DFT results

According to RPBE ΔSCF on r2SCAN+rVV10 geometries, a surface Ti atom (bonded to 5 N, and to S of the adsorbate; level with the adsorbate-free surface's top heavy atom; one of 2 alike) beside reacted SF4 (split into FS (on Ti) and 3 × F (on Ti)) on bare TiN(100) (coverage 0.86 per nm²) (remark: its lab check passed, but had no case like this; its calibration, in a metal, may not carry over; other products may be lower) has a Ti 2p3/2 binding energy (referenced to the Fermi level, calibrated to one measured line) of 454.95 eV.
According to ωB97M-V/SMD//B3LYP-D4, the aqueous cleavage of the Si-O bond of Si(OH)F2-OSiH3 (a cluster model of SiO2) by H3PO4 (3 further explicit waters, etchant at 1 mol/L, associative path) (remark: this method missed its lab check) has a free energy of intermediate 1 (adduct) at 25 °C with respect to the separated reactants of 20.6 kJ mol⁻¹ and a free energy of the product complex with respect to the isolated reactants at 25 °C of 28.4 kJ mol⁻¹.
At the r2SCAN+rVV10 level, the reaction Cl* + H* → HCl(g) (recombinative desorption) at two top atoms that face each other across a trough (Ga-Cl and P-H) on otherwise bare GaP(110) surface (1.25 nm² cell) (remark: this method missed its lab check on barriers; the saddle may be that of another motion) shows an activation energy of 1.04 eV, a transition-state energy relative to the adsorbed products of 0.01 eV and an overall activation energy (maximum energy increase from any state to any later state, including desorption) of 1.39 eV.
At the transition-state theory on ωB97M-V//PBE0-D3(BJ) level, the gas-phase reaction Y(Me-amd)3 + H2O → Y(OH)(Me-amd)2 + HMe-amd (Me-amd: N,N'-dimethylacetamidinato) (remark: not checked against measurements; the saddle lies below the separated products; the reactants first form a complex; the barrier from the reactants' complex may be much higher) shows a common logarithm of the pseudo-unimolecular rate constant in s⁻¹ at 400 °C with the co-reactant at 100 Pa of 6.5.
According to HSE06, Mg replacing Ga neighboring a vacant Ga site (MgGa–VGa) in wurtzite GaN (net spin 2 μB at charge -2 and 1 μB at charge -3) (remark: the pair isn't bound at some charges; such energies were too low in their lab check) has an E_em^vert (e⁻ capture, initial q = -2) of 0.38 eV, a vertical absorption energy for exciting an electron from the defect at charge -3 to the conduction band of 1.59 eV, a vertical emission energy for radiative capture of a hole by the defect in charge state -3 of 1.62 eV and an optical ionization energy (vertical) for hole detrapping from charge -2 of 2.83 eV.
At the HSE06-D3(BJ)//r2SCAN+rVV10 level, the etch step (*Ge)(*GeH)GeF2 + H2O(g) → (*GeH)GeF2(OH) + *GeH (H2O breaking the Ge-Ge back bond; once the site has reacted with 1 HF) on Ge(110), with one H on each top Ge atom (1.36 nm² cell) (remark: its k-points omit Γ, so the gap may be too wide) shows a calculated E_gap (thin slab, incl. surface states, before reaction) of 2.40 eV, a highest occupied level of the slab relative to the vacuum level before reaction of -5.42 eV, a vacuum-aligned LUMO level of the starting slab of -3.01 eV and a calculated post-reaction thin-slab bandgap (products adsorbed, surface states included) of 2.45 eV.
According to LAK on r2SCAN geometries, a Zn atom (neighbours O at 1.96, 2.07 and 2.23 Å; H at 1.56 Å; nearest metal Zn at 2.79 Å; 1.56 Å from the defect) at interstitial H (charge -1; as H on metal; nearest metals Zn at 1.6 Å, Ga at 1.9 Å, Ga at 2.7 Å, Zn at 2.7 Å and Zn at 3.6 Å) in amorphous In-Ga-Zn-O (In:Ga:Zn = 1:3:2) (remark: such values missed their lab check; a learned potential made the glass; usually not the lowest form at this charge) has a ⁶⁷Zn quadrupole coupling constant (C_Q) of -36.7 MHz and a quadrupole asymmetry parameter η of 0.72.
According to r2SCAN, a H interstitial neighboring an O self-interstitial (Hᵢ–Oᵢ) in o-HfO₂ (space group Pca2₁, No. 29) (charge -1, at a 3-fold site of O, C1 symmetry, local vibrational mode: the 3rd highest of 3, a bend or wag of H across its bond to O) has a kinetic energy distribution (KED) fraction for the H atom in the defect of 0.87 and a kinetic energy distribution (KED) fraction for the O atom in the defect of 0.03.
According to r2SCAN, hexagonal InP (space group P6₃mc, No. 186) (wurtzite structure, in tension along [2-1-10], other stresses relaxed) has a transverse strain perpendicular to the loading direction and to [0001] at 15% tensile strain of -6.2 %, a transverse strain perpendicular to the loading direction and to [0001] at 17.5% tensile strain of -7.4 %, a transverse strain perpendicular to the loading direction and to [0001] at 20% tensile strain of -8.8 %, a transverse strain perpendicular to the loading direction and to [0001] at 22.5% tensile strain of -10.2 %, a transverse strain perpendicular to the loading direction and to [0001] at 25% tensile strain of -11.8 % and a transverse strain perpendicular to the loading direction and to [0001] at 27.5% tensile strain of -13.8 %.
At the RPBE//rev-vdW-DF2 level, SiH₃SiHSiH₃ adsorbed on the Si-terminated TaSi₂(101̄2) surface precovered with 11.8 Si atoms/nm² (1.53 nm² cell) (remark: the same calculation in rev-vdW-DF2 missed its lab check on clean surfaces) shows a formation energy ΔE_f with respect to gaseous SiH₄ and H₂ of -0.26 eV.
According to HSE06 on r2SCAN geometries, an In atom (bonded to 6 O; 3.84 Å from the defect) at an O vacancy (charge 0; the missing O was bonded to 1 In and 2 Zn; nearest metals Zn at 1.7 Å, Zn at 1.8 Å, In at 1.8 Å, In at 3.2 Å and Ga at 3.5 Å) in amorphous In-Ga-Zn-O (In:Ga:Zn = 3:1:2) (remark: such values missed their lab check, which had only other elements; a learned potential made the glass) has a ¹¹⁵In quadrupole coupling C_Q (eQV_zz/h) of -225 MHz.
According to r2SCAN with semicore states, an O atom (bonded to 1 In and 2 Ga at 1.83 to 2.13 Å) in non-crystalline In-Ga oxide of metal composition In:Ga = 1:5 (defect-free, quenched sample 5) (remark: such values missed their lab check; a learned potential made the glass) has a ¹⁷O quadrupolar coupling constant C_Q of 5.09 MHz.